Calculated properties

Task: estimate the vdW-DF2 result for Ti8AlGa5 (space group No. 12) (remark: doubtful: it includes the strain energy of another functional's geometry).
Answer: enthalpy of mixing ΔH_mix from the P6/mmm end members Ti4Al3 and Ti4Ga3 -4.768 meV per atom